Calculated properties

crystal  space group  theory  electron effective mass [m0]
Ba3MgC4N8  R-3m  TM  0.60